Relaxed structures from a DFT study of these cases:
- tricarbonyl(trimethylenemethane)ruthenium adsorbed on bare amorphous Al2O3
- the reaction Ru(tmm)(CO)3 → RuC7H6O3* (in which its C bonds to the surface's O; Ru(tmm)(CO)3 = tricarbonyl(trimethylenemethane)ruthenium) on bare amorphous Al2O3
- the reaction Ru(tmm)(CO)3 → Ru(tmm)(CO)2* + CO (Ru(tmm)(CO)3 = tricarbonyl(trimethylenemethane)ruthenium) on bare amorphous Al2O3

They can include metastable forms and reference structures, such as a clean host or a free molecule. Learned potentials proposed many of the starting structures, and made any amorphous part.

A slab (Al36C7H12O60Ru), relaxed in r2SCAN+rVV10 with the first 52 atoms held:
116
Lattice="10.3634 0 0 -0.0736 10.699 0 0 0 30" pbc="T T F"
H 0.559 4.656 6
H 9.607 0.713 6.198
H 5.632 10.403 6.731
O 0.467 5.129 6.828
O 9.748 10.666 6.761
H 9.216 6.821 7.071
O 5.081 10.394 7.52
H 5.85 3.325 7.611
H 1.074 0.032 7.696
O 8.667 6.339 7.703
O 9.895 2.857 7.856
O 7.309 9.059 7.923
O 7.394 1.112 8.008
O 5.21 2.731 8.013
O 2.407 3.369 8.13
Al 9.449 4.684 8.081
Al 1.776 5.05 8.104
O 2.843 6.349 8.106
Al 8.641 10.293 8.097
O 1.708 0.529 8.281
Al 1.059 2.227 8.485
Al 5.694 1.061 8.626
O 7.882 4.029 8.639
O 9.609 8.793 8.656
Al 8.473 2.212 8.85
Al 5.698 9.097 8.78
Al 8.071 7.672 8.858
O 3.776 9.044 9.201
Al 3.864 3.176 9.336
O 0.419 4.942 9.326
O 9.387 0.712 9.424
Al 3.141 7.388 9.432
O 4.031 1.361 9.509
O 6.329 7.542 9.528
Al 2.936 10.63 9.5
O 5.972 10.427 9.972
Al 6.879 4.149 10.114
O 0.801 2.328 10.245
O 5.134 4.168 10.174
Al 10.305 8.272 10.16
O 1.593 7.613 10.329
O 9.011 7.104 10.36
O 7.605 2.534 10.503
O 2.728 4.054 10.619
Al 0.226 0.58 10.739
O 4.096 6.629 10.674
Al 0.954 4.024 10.782
O 1.936 10.629 10.955
O 7.274 5.504 11.122
Al 5.875 6.843 11.183
O 9.971 9.604 11.252
Al 4.009 4.947 11.604
Al 5.882 10.109 11.681
Al 8.942 6.036 11.776
Al 8.092 1.83 11.996
O 10.142 4.621 11.99
Al 1.83 7.176 12.057
O 9.773 1.36 12.177
O 6.288 8.394 12.15
O 7.243 0.371 12.474
O 0.105 7.345 12.498
O 2.463 5.624 12.613
O 5.211 5.947 12.647
O 4.39 10.528 12.559
O 4.572 3.483 12.707
Al 2.517 10.344 12.698
Al 10.084 9.019 12.923
O 2.532 8.505 12.964
O 2.336 1.478 13.226
O 7.577 2.792 13.421
Al 0.582 1.366 13.527
O 8.517 5.829 13.494
O 0.762 10.303 13.563
Al 3.496 2.618 13.818
Al 6.908 8.343 13.828
O 8.54 9.061 13.775
Al 5.921 3.27 13.862
Al 9.886 4.651 13.871
Al 7.794 10.632 14.133
O -0.001 2.892 14.164
Al 4.844 0.034 14.34
Al 2.397 5.376 14.376
Al 5.136 6.058 14.369
O 4.992 1.802 14.521
O 6.28 9.868 14.599
O 0.716 5.583 14.78
Al 2.688 8.355 14.793
Al 8.737 2.639 14.865
O 2.945 3.847 14.863
O 6.085 4.653 14.935
O 3.537 6.684 14.902
O 6.452 7.086 14.869
O 3.428 9.907 14.982
O 8.716 0.969 15.16
Al 7.745 5.753 15.152
O 8.709 4.242 15.423
O 1.21 8.103 15.628
Al 0.093 6.856 15.87
H 1.733 2.428 16.054
O 8.793 6.802 16.102
H 0.574 1.047 16.543
C 1.319 1.786 16.822
O 0.738 5.852 17.517
H 3.386 3.242 17.602
C 0.712 4.746 17.895
C 2.092 1.554 18
O 8.097 2.476 18.259
C 2.935 2.642 18.384
C 9.208 2.683 18.428
Ru 0.731 3.021 18.607
H 0.647 0.16 18.811
C 1.389 0.908 19.061
H 3.465 2.586 19.327
H 1.872 0.805 20.025
C 0.745 3.563 20.451
O 0.773 3.854 21.555

A slab (Al36C7H12O60Ru), relaxed in r2SCAN+rVV10 with the first 52 atoms held:
116
Lattice="10.3634 0 0 -0.0736 10.699 0 0 0 30" pbc="T T F"
H 0.559 4.656 6
H 9.607 0.713 6.198
H 5.632 10.403 6.731
O 0.467 5.129 6.828
O 9.748 10.666 6.761
H 9.216 6.821 7.071
O 5.081 10.394 7.52
H 5.85 3.325 7.611
H 1.074 0.032 7.696
O 8.667 6.339 7.703
O 9.895 2.857 7.856
O 7.309 9.059 7.923
O 7.394 1.112 8.008
O 5.21 2.731 8.013
O 2.407 3.369 8.13
Al 9.449 4.684 8.081
Al 1.776 5.05 8.104
O 2.843 6.349 8.106
Al 8.641 10.293 8.097
O 1.708 0.529 8.281
Al 1.059 2.227 8.485
Al 5.694 1.061 8.626
O 7.882 4.029 8.639
O 9.609 8.793 8.656
Al 8.473 2.212 8.85
Al 5.698 9.097 8.78
Al 8.071 7.672 8.858
O 3.776 9.044 9.201
Al 3.864 3.176 9.336
O 0.419 4.942 9.326
O 9.387 0.712 9.424
Al 3.141 7.388 9.432
O 4.031 1.361 9.509
O 6.329 7.542 9.528
Al 2.936 10.63 9.5
O 5.972 10.427 9.972
Al 6.879 4.149 10.114
O 0.801 2.328 10.245
O 5.134 4.168 10.174
Al 10.305 8.272 10.16
O 1.593 7.613 10.329
O 9.011 7.104 10.36
O 7.605 2.534 10.503
O 2.728 4.054 10.619
Al 0.226 0.58 10.739
O 4.096 6.629 10.674
Al 0.954 4.024 10.782
O 1.936 10.629 10.955
O 7.274 5.504 11.122
Al 5.875 6.843 11.183
O 9.971 9.604 11.252
Al 4.009 4.947 11.604
Al 5.896 10.109 11.674
Al 8.939 6.042 11.796
Al 8.107 1.83 11.991
O 10.154 4.639 12.01
Al 1.835 7.177 12.052
O 6.3 8.392 12.141
O 9.786 1.367 12.182
O 7.261 0.367 12.468
O 0.112 7.342 12.502
O 4.407 10.536 12.538
O 2.464 5.628 12.616
O 5.209 5.948 12.64
O 4.558 3.472 12.687
Al 2.529 10.356 12.695
O 2.554 8.51 12.941
Al 10.103 9.017 12.927
O 2.343 1.479 13.228
O 7.591 2.802 13.408
Al 0.59 1.371 13.541
O 8.511 5.842 13.536
O 0.775 10.305 13.558
Al 3.494 2.619 13.831
Al 5.919 3.246 13.811
Al 6.926 8.332 13.808
O 8.558 9.047 13.784
Al 9.909 4.698 13.91
Al 7.817 10.625 14.123
O 0.03 2.915 14.173
Al 4.876 0.042 14.312
Al 2.415 5.373 14.373
Al 5.131 6.06 14.355
O 5.011 1.802 14.499
O 6.302 9.859 14.587
Al 8.762 2.648 14.843
O 0.751 5.614 14.846
Al 2.74 8.376 14.757
O 2.964 3.856 14.865
O 6.058 4.624 14.88
O 3.55 6.694 14.895
O 6.467 7.076 14.852
O 3.455 9.93 14.944
O 8.747 0.977 15.124
Al 7.618 5.637 15.183
O 8.74 4.25 15.428
O 1.286 8.169 15.621
O 8.944 6.862 16.018
Al 0.377 6.839 16.093
H 1.156 4.893 17.208
O 7.392 5.907 17.163
C 8.456 6.539 17.268
H 2.211 6.299 17.67
C 1.248 5.804 17.807
O 10.178 9.914 18.247
C 10.036 8.788 18.387
H 9.794 4.076 18.644
Ru 9.796 6.926 18.742
C 0.91 5.551 19.219
C 10.073 4.805 19.395
H 2.081 7.215 19.935
C 8.416 7.242 19.963
C 1.24 6.565 20.14
H 9.713 4.619 20.399
O 7.552 7.402 20.697
H 0.943 6.461 21.175

A slab (Al36C7H12O60Ru), relaxed in r2SCAN+rVV10 with the first 52 atoms held:
116
Lattice="10.3634 0 0 -0.0736 10.699 0 0 0 30" pbc="T T F"
H 0.559 4.656 6
H 9.607 0.713 6.198
H 5.632 10.403 6.731
O 0.467 5.129 6.828
O 9.748 10.666 6.761
H 9.216 6.821 7.071
O 5.081 10.394 7.52
H 5.85 3.325 7.611
H 1.074 0.032 7.696
O 8.667 6.339 7.703
O 9.895 2.857 7.856
O 7.309 9.059 7.923
O 7.394 1.112 8.008
O 5.21 2.731 8.013
O 2.407 3.369 8.13
Al 9.449 4.684 8.081
Al 1.776 5.05 8.104
O 2.843 6.349 8.106
Al 8.641 10.293 8.097
O 1.708 0.529 8.281
Al 1.059 2.227 8.485
Al 5.694 1.061 8.626
O 7.882 4.029 8.639
O 9.609 8.793 8.656
Al 8.473 2.212 8.85
Al 5.698 9.097 8.78
Al 8.071 7.672 8.858
O 3.776 9.044 9.201
Al 3.864 3.176 9.336
O 0.419 4.942 9.326
O 9.387 0.712 9.424
Al 3.141 7.388 9.432
O 4.031 1.361 9.509
O 6.329 7.542 9.528
Al 2.936 10.63 9.5
O 5.972 10.427 9.972
Al 6.879 4.149 10.114
O 0.801 2.328 10.245
O 5.134 4.168 10.174
Al 10.305 8.272 10.16
O 1.593 7.613 10.329
O 9.011 7.104 10.36
O 7.605 2.534 10.503
O 2.728 4.054 10.619
Al 0.226 0.58 10.739
O 4.096 6.629 10.674
Al 0.954 4.024 10.782
O 1.936 10.629 10.955
O 7.274 5.504 11.122
Al 5.875 6.843 11.183
O 9.971 9.604 11.252
Al 4.009 4.947 11.604
Al 5.861 10.121 11.677
Al 8.941 6.024 11.759
Al 8.114 1.858 12.013
O 10.118 4.606 11.981
Al 1.888 7.184 12.057
O 9.789 1.367 12.174
O 6.249 8.406 12.162
O 7.282 0.352 12.384
O 0.159 7.325 12.507
O 2.473 5.617 12.622
O 5.216 5.934 12.64
O 4.393 10.555 12.598
O 4.546 3.462 12.743
Al 2.493 10.37 12.687
Al 10.112 8.984 12.888
O 2.604 8.511 12.967
O 2.271 1.435 13.322
O 7.56 2.684 13.536
O 8.523 5.874 13.475
O 0.792 10.226 13.539
Al 0.448 1.277 13.671
O 8.557 8.985 13.718
Al 6.892 8.363 13.831
Al 3.442 2.596 13.863
Al 5.898 3.234 13.9
Al 9.867 4.626 13.863
Al 7.913 10.614 13.972
O 0.029 2.931 14.212
Al 4.88 0.03 14.376
Al 2.379 5.355 14.39
Al 5.116 6.047 14.36
O 4.96 1.797 14.581
O 6.397 9.958 14.596
O 9.141 0.873 14.785
O 0.693 5.607 14.766
Al 2.74 8.342 14.795
O 2.924 3.842 14.9
O 6.085 4.657 14.935
O 3.526 6.658 14.911
O 6.42 7.101 14.859
Al 8.802 2.603 15.016
Al 7.724 5.772 15.107
O 3.592 9.797 15.107
O 8.706 4.29 15.361
Al 0.006 6.981 15.619
O 1.223 8.135 15.603
O 8.762 6.851 16.072
O 1.344 0.923 16.336
H 7.203 1.371 16.288
C 0.504 1.411 16.935
H 6.953 3.089 16.888
C 7.475 2.144 17.009
O 0.238 5.091 17.721
H 8.205 10.394 17.71
C 10.163 4.04 17.785
Ru 9.547 2.231 18.068
C 7.57 1.639 18.359
C 8.29 0.421 18.514
H 7.312 3.615 19.202
C 7.748 2.637 19.356
H 8.453 0.03 19.511
C 0.303 2.014 19.577
H 7.9 2.334 20.384
O 0.938 1.864 20.514

A slab (Al36C7H12O60Ru), relaxed in r2SCAN+rVV10 with the first 52 atoms held:
116
Lattice="10.3634 0 0 -0.0736 10.699 0 0 0 30" pbc="T T F"
H 0.559 4.656 6
H 9.607 0.713 6.198
H 5.632 10.403 6.731
O 0.467 5.129 6.828
O 9.748 10.666 6.761
H 9.216 6.821 7.071
O 5.081 10.394 7.52
H 5.85 3.325 7.611
H 1.074 0.032 7.696
O 8.667 6.339 7.703
O 9.895 2.857 7.856
O 7.309 9.059 7.923
O 7.394 1.112 8.008
O 5.21 2.731 8.013
O 2.407 3.369 8.13
Al 9.449 4.684 8.081
Al 1.776 5.05 8.104
O 2.843 6.349 8.106
Al 8.641 10.293 8.097
O 1.708 0.529 8.281
Al 1.059 2.227 8.485
Al 5.694 1.061 8.626
O 7.882 4.029 8.639
O 9.609 8.793 8.656
Al 8.473 2.212 8.85
Al 5.698 9.097 8.78
Al 8.071 7.672 8.858
O 3.776 9.044 9.201
Al 3.864 3.176 9.336
O 0.419 4.942 9.326
O 9.387 0.712 9.424
Al 3.141 7.388 9.432
O 4.031 1.361 9.509
O 6.329 7.542 9.528
Al 2.936 10.63 9.5
O 5.972 10.427 9.972
Al 6.879 4.149 10.114
O 0.801 2.328 10.245
O 5.134 4.168 10.174
Al 10.305 8.272 10.16
O 1.593 7.613 10.329
O 9.011 7.104 10.36
O 7.605 2.534 10.503
O 2.728 4.054 10.619
Al 0.226 0.58 10.739
O 4.096 6.629 10.674
Al 0.954 4.024 10.782
O 1.936 10.629 10.955
O 7.274 5.504 11.122
Al 5.875 6.843 11.183
O 9.971 9.604 11.252
Al 4.009 4.947 11.604
Al 5.883 10.109 11.681
Al 8.942 6.037 11.776
Al 8.092 1.83 11.997
O 10.142 4.621 11.991
Al 1.829 7.176 12.056
O 6.289 8.394 12.15
O 9.773 1.36 12.176
O 7.243 0.371 12.476
O 0.104 7.346 12.499
O 2.462 5.624 12.613
O 5.21 5.947 12.647
O 4.391 10.529 12.557
O 4.573 3.483 12.707
Al 2.518 10.344 12.699
Al 10.084 9.02 12.924
O 2.531 8.505 12.963
O 2.337 1.48 13.223
O 7.578 2.794 13.42
Al 0.585 1.368 13.523
O 8.517 5.83 13.495
O 0.762 10.305 13.563
Al 3.497 2.619 13.818
Al 6.908 8.343 13.828
O 8.54 9.063 13.777
Al 5.922 3.271 13.861
Al 9.884 4.65 13.872
Al 7.791 10.633 14.137
O -0.003 2.889 14.166
Al 4.844 0.035 14.338
Al 2.396 5.377 14.376
Al 5.136 6.059 14.369
O 4.993 1.803 14.521
O 6.278 9.866 14.599
O 0.715 5.583 14.78
Al 2.687 8.356 14.791
Al 8.735 2.638 14.868
O 2.946 3.848 14.862
O 6.085 4.653 14.935
O 3.536 6.686 14.902
O 6.452 7.086 14.869
O 3.424 9.911 14.976
O 8.703 0.971 15.17
Al 7.745 5.754 15.152
O 8.709 4.243 15.423
O 1.21 8.104 15.626
Al 0.093 6.856 15.87
H 1.722 2.429 16.047
O 8.793 6.803 16.103
H 0.57 1.048 16.553
C 1.316 1.789 16.822
O 0.741 5.86 17.517
H 3.389 3.252 17.577
C 0.718 4.754 17.895
C 2.101 1.563 17.993
O 8.109 2.476 18.288
C 2.947 2.653 18.366
C 9.221 2.686 18.447
Ru 0.745 3.03 18.61
H 0.668 0.169 18.825
C 1.411 0.919 19.064
H 3.486 2.601 19.304
H 1.904 0.822 20.023
C 0.773 3.576 20.452
O 0.805 3.871 21.554

A slab (Al36C7H12O60Ru), relaxed in r2SCAN+rVV10 with the first 52 atoms held:
116
Lattice="10.3634 0 0 -0.0736 10.699 0 0 0 30" pbc="T T F"
H 0.559 4.656 6
H 9.607 0.713 6.198
H 5.632 10.403 6.731
O 0.467 5.129 6.828
O 9.748 10.666 6.761
H 9.216 6.821 7.071
O 5.081 10.394 7.52
H 5.85 3.325 7.611
H 1.074 0.032 7.696
O 8.667 6.339 7.703
O 9.895 2.857 7.856
O 7.309 9.059 7.923
O 7.394 1.112 8.008
O 5.21 2.731 8.013
O 2.407 3.369 8.13
Al 9.449 4.684 8.081
Al 1.776 5.05 8.104
O 2.843 6.349 8.106
Al 8.641 10.293 8.097
O 1.708 0.529 8.281
Al 1.059 2.227 8.485
Al 5.694 1.061 8.626
O 7.882 4.029 8.639
O 9.609 8.793 8.656
Al 8.473 2.212 8.85
Al 5.698 9.097 8.78
Al 8.071 7.672 8.858
O 3.776 9.044 9.201
Al 3.864 3.176 9.336
O 0.419 4.942 9.326
O 9.387 0.712 9.424
Al 3.141 7.388 9.432
O 4.031 1.361 9.509
O 6.329 7.542 9.528
Al 2.936 10.63 9.5
O 5.972 10.427 9.972
Al 6.879 4.149 10.114
O 0.801 2.328 10.245
O 5.134 4.168 10.174
Al 10.305 8.272 10.16
O 1.593 7.613 10.329
O 9.011 7.104 10.36
O 7.605 2.534 10.503
O 2.728 4.054 10.619
Al 0.226 0.58 10.739
O 4.096 6.629 10.674
Al 0.954 4.024 10.782
O 1.936 10.629 10.955
O 7.274 5.504 11.122
Al 5.875 6.843 11.183
O 9.971 9.604 11.252
Al 4.009 4.947 11.604
Al 5.89 10.115 11.677
Al 8.967 6.05 11.784
Al 8.096 1.831 11.991
O 10.144 4.606 12.012
Al 1.832 7.167 12.036
O 6.292 8.395 12.137
O 9.779 1.389 12.171
O 7.257 0.367 12.473
O 0.101 7.319 12.455
O 4.402 10.549 12.547
O 2.455 5.627 12.629
O 4.584 3.487 12.699
O 5.199 5.967 12.656
Al 2.531 10.377 12.667
O 2.553 8.531 12.87
Al 10.144 8.992 12.977
O 2.359 1.525 13.196
O 7.583 2.801 13.411
Al 0.614 1.401 13.491
O 8.543 5.855 13.522
O 0.789 10.353 13.518
Al 3.508 2.646 13.833
Al 5.926 3.266 13.847
Al 6.913 8.337 13.801
O 8.553 9.048 13.787
Al 9.894 4.637 13.897
Al 7.792 10.619 14.132
O -0.002 2.871 14.211
Al 4.839 0.035 14.33
Al 2.371 5.389 14.398
Al 5.096 6.078 14.372
O 5.001 1.804 14.519
O 6.269 9.848 14.576
Al 2.621 8.388 14.679
Al 8.723 2.614 14.869
O 3.002 3.894 14.869
O 6.074 4.667 14.909
O 0.698 5.544 14.854
O 3.493 6.737 14.908
O 6.457 7.085 14.866
O 3.397 9.912 14.941
Al 7.7 5.703 15.11
O 8.627 0.963 15.213
O 0.979 8.175 15.169
O 8.673 4.22 15.424
Al 0.142 6.877 15.938
O 8.766 6.708 16.206
O 5.905 8.811 17.459
C 6.656 7.974 17.641
C 6.895 4.942 17.822
H 1.513 5.726 17.776
C 0.922 6.642 17.79
O 6.357 3.938 17.909
H 1.547 7.526 17.916
Ru 7.882 6.571 18.168
H 9.922 4.471 18.606
C 10.211 6.598 18.748
H 9.833 8.722 18.681
C 9.555 5.376 19.081
C 9.502 7.788 19.126
C 7.109 6.573 19.851
H 9.207 5.234 20.098
H 9.184 7.889 20.158
O 6.636 6.583 20.894

A slab (Al36C6H12O59Ru), relaxed in r2SCAN+rVV10 with the first 52 atoms held:
114
Lattice="10.3634 0 0 -0.0736 10.699 0 0 0 30" pbc="T T F"
H 0.559 4.656 6
H 9.607 0.713 6.198
H 5.632 10.403 6.731
O 0.467 5.129 6.828
O 9.748 10.666 6.761
H 9.216 6.821 7.071
O 5.081 10.394 7.52
H 5.85 3.325 7.611
H 1.074 0.032 7.696
O 8.667 6.339 7.703
O 9.895 2.857 7.856
O 7.309 9.059 7.923
O 7.394 1.112 8.008
O 5.21 2.731 8.013
O 2.407 3.369 8.13
Al 9.449 4.684 8.081
Al 1.776 5.05 8.104
O 2.843 6.349 8.106
Al 8.641 10.293 8.097
O 1.708 0.529 8.281
Al 1.059 2.227 8.485
Al 5.694 1.061 8.626
O 7.882 4.029 8.639
O 9.609 8.793 8.656
Al 8.473 2.212 8.85
Al 5.698 9.097 8.78
Al 8.071 7.672 8.858
O 3.776 9.044 9.201
Al 3.864 3.176 9.336
O 0.419 4.942 9.326
O 9.387 0.712 9.424
Al 3.141 7.388 9.432
O 4.031 1.361 9.509
O 6.329 7.542 9.528
Al 2.936 10.63 9.5
O 5.972 10.427 9.972
Al 6.879 4.149 10.114
O 0.801 2.328 10.245
O 5.134 4.168 10.174
Al 10.305 8.272 10.16
O 1.593 7.613 10.329
O 9.011 7.104 10.36
O 7.605 2.534 10.503
O 2.728 4.054 10.619
Al 0.226 0.58 10.739
O 4.096 6.629 10.674
Al 0.954 4.024 10.782
O 1.936 10.629 10.955
O 7.274 5.504 11.122
Al 5.875 6.843 11.183
O 9.971 9.604 11.252
Al 4.009 4.947 11.604
Al 5.886 10.12 11.677
Al 8.964 6.043 11.778
Al 8.095 1.838 11.999
O 10.147 4.606 12.008
Al 1.83 7.171 12.043
O 6.289 8.401 12.135
O 9.777 1.383 12.174
O 7.245 0.378 12.483
O 0.099 7.328 12.468
O 2.453 5.627 12.626
O 4.399 10.545 12.551
O 4.589 3.48 12.693
O 5.202 5.96 12.654
Al 2.526 10.368 12.676
O 2.546 8.528 12.891
Al 10.123 9.002 12.961
O 2.353 1.513 13.202
O 7.589 2.808 13.421
Al 0.607 1.394 13.501
O 8.538 5.839 13.504
O 0.778 10.342 13.533
Al 3.509 2.638 13.824
Al 6.908 8.345 13.798
O 8.544 9.064 13.785
Al 5.926 3.267 13.85
Al 9.899 4.64 13.893
Al 7.784 10.634 14.141
O -0.007 2.87 14.211
Al 4.839 0.036 14.333
Al 2.378 5.387 14.397
Al 5.096 6.067 14.374
O 5.003 1.802 14.516
O 6.27 9.849 14.598
Al 2.638 8.379 14.707
O 6.452 7.085 14.847
Al 8.724 2.632 14.889
O 3.008 3.889 14.855
O 6.083 4.664 14.916
O 0.706 5.54 14.851
O 3.504 6.728 14.9
O 3.404 9.913 14.949
Al 7.701 5.707 15.092
O 8.617 0.977 15.225
O 1.037 8.153 15.284
O 8.69 4.247 15.432
Al 0.17 6.834 15.978
O 8.756 6.809 16.104
H 0.386 9.285 17.613
Ru 7.98 7.869 17.719
C 6.333 6.995 17.754
O 5.321 6.465 17.889
C 0.704 6.605 17.901
H 1.724 6.987 17.965
H 0.654 5.574 18.245
C 10.069 8.855 18.342
C 10.133 7.482 18.602
C 7.268 9.097 18.885
H 9.66 9.535 19.077
H 8.878 5.867 19.332
C 8.977 6.949 19.321
O 6.822 9.883 19.598
H 8.729 7.407 20.273

A slab (Al36C7H12O60Ru), relaxed in r2SCAN+rVV10 with the first 52 atoms held:
116
Lattice="10.3634 0 0 -0.0736 10.699 0 0 0 30" pbc="T T F"
H 0.559 4.656 6
H 9.607 0.713 6.198
H 5.632 10.403 6.731
O 0.467 5.129 6.828
O 9.748 10.666 6.761
H 9.216 6.821 7.071
O 5.081 10.394 7.52
H 5.85 3.325 7.611
H 1.074 0.032 7.696
O 8.667 6.339 7.703
O 9.895 2.857 7.856
O 7.309 9.059 7.923
O 7.394 1.112 8.008
O 5.21 2.731 8.013
O 2.407 3.369 8.13
Al 9.449 4.684 8.081
Al 1.776 5.05 8.104
O 2.843 6.349 8.106
Al 8.641 10.293 8.097
O 1.708 0.529 8.281
Al 1.059 2.227 8.485
Al 5.694 1.061 8.626
O 7.882 4.029 8.639
O 9.609 8.793 8.656
Al 8.473 2.212 8.85
Al 5.698 9.097 8.78
Al 8.071 7.672 8.858
O 3.776 9.044 9.201
Al 3.864 3.176 9.336
O 0.419 4.942 9.326
O 9.387 0.712 9.424
Al 3.141 7.388 9.432
O 4.031 1.361 9.509
O 6.329 7.542 9.528
Al 2.936 10.63 9.5
O 5.972 10.427 9.972
Al 6.879 4.149 10.114
O 0.801 2.328 10.245
O 5.134 4.168 10.174
Al 10.305 8.272 10.16
O 1.593 7.613 10.329
O 9.011 7.104 10.36
O 7.605 2.534 10.503
O 2.728 4.054 10.619
Al 0.226 0.58 10.739
O 4.096 6.629 10.674
Al 0.954 4.024 10.782
O 1.936 10.629 10.955
O 7.274 5.504 11.122
Al 5.875 6.843 11.183
O 9.971 9.604 11.252
Al 4.009 4.947 11.604
Al 5.881 10.114 11.678
Al 8.955 6.046 11.781
Al 8.097 1.831 11.994
O 10.138 4.612 11.997
Al 1.828 7.171 12.049
O 6.287 8.395 12.139
O 9.777 1.371 12.176
O 7.247 0.371 12.47
O 0.098 7.332 12.473
O 2.461 5.625 12.617
O 4.39 10.532 12.552
O 4.577 3.48 12.7
O 5.209 5.956 12.654
Al 2.517 10.354 12.685
O 2.528 8.516 12.931
Al 10.103 9.004 12.941
O 2.344 1.489 13.223
O 7.583 2.803 13.414
Al 0.592 1.373 13.522
O 8.537 5.848 13.515
O 0.768 10.316 13.548
Al 3.498 2.628 13.829
Al 6.904 8.337 13.806
O 8.54 9.049 13.78
Al 5.922 3.264 13.85
Al 9.902 4.644 13.874
Al 7.791 10.625 14.124
O 0.004 2.883 14.188
Al 4.837 0.031 14.333
Al 2.388 5.382 14.387
Al 5.114 6.063 14.375
O 5.001 1.798 14.515
O 6.273 9.853 14.58
O 0.708 5.57 14.791
Al 2.643 8.369 14.756
Al 8.735 2.632 14.862
O 2.984 3.873 14.861
O 6.093 4.658 14.918
O 3.52 6.711 14.901
O 6.463 7.082 14.87
O 3.42 9.901 14.972
Al 7.724 5.714 15.121
O 8.689 0.967 15.16
O 8.701 4.236 15.432
O 1.099 8.13 15.461
Al 0.176 6.788 16.005
O 8.776 6.765 16.191
O 7.213 10.105 17.435
C 7.49 9.012 17.603
H 0.96 4.995 17.656
O 5.209 5.955 17.679
C 6.268 6.383 17.731
C 0.798 6.063 17.79
H 1.725 6.601 17.985
Ru 7.952 7.215 18.142
H 9.059 4.523 18.546
C 10.134 6.38 18.742
H 0.22 8.488 18.722
C 9.052 5.488 19.041
C 9.918 7.738 19.142
C 7.267 7.555 19.829
H 8.687 5.461 20.062
H 9.63 7.937 20.168
O 6.848 7.756 20.876
